Calculated properties

Task: estimate the r²SCAN result for monoclinic Ga5Sb3N5As3 (space group Pm).
Answer: average volume per atom 17.6 Å3/atom

Task: estimate the HSE result for tetragonal YAg2Al2 (space group I4/mmm).
Answer: average volume per atom 20.2 Å3/atom